Simulation summary

1. NaCl-type AsSn: r²SCAN+rVV10 compression modulus 76 GPa
2. MgGa2Se4 (space group I-4): r²SCAN+rVV10 compression modulus 40 GPa
3. orthorhombic AuCdCsS2 (space group Cmme): r²SCAN+rVV10 compression modulus 26 GPa
4. orthorhombic Cu5Pd6Ta (space group Cmmm): r2SCAN compression modulus 182 GPa
5. hexagonal Hf5Ir3 (space group P6122): r2SCAN compression modulus 174 GPa
6. Zr2Ru (space group P4/mmm): r2SCAN compression modulus 141 GPa
7. monoclinic BBeTa2 (space group P21/m): r2SCAN compression modulus 247 GPa
8. rhombohedral Cs6I4Se (space group R-3c): r²SCAN+rVV10 compression modulus 9 GPa
9. LiMg3Zn (space group Cmcm): r2SCAN compression modulus 43 GPa
10. monoclinic Ag2HgPbS3Se (space group Cm): r²SCAN+rVV10 compression modulus 49 GPa
11. orthorhombic BiS4Y6 (space group Cmcm): r²SCAN+rVV10 compression modulus 85 GPa
12. trigonal Co3Fe2Ga (space group P-3m1): r2SCAN compression modulus 206 GPa
13. trigonal Ge2Sb2Se5 (space group P-3m1): r²SCAN+rVV10 compression modulus 41 GPa
14. Cu2MgSiSe3S (space group Cm): r2SCAN compression modulus 70 GPa
15. cubic Be3Co (space group Fm-3m): r2SCAN compression modulus 155 GPa
16. LaB6 (space group Pm-3m): r2SCAN compression modulus 180 GPa [measured: bulk modulus = 164 GPa (CaB6 type)]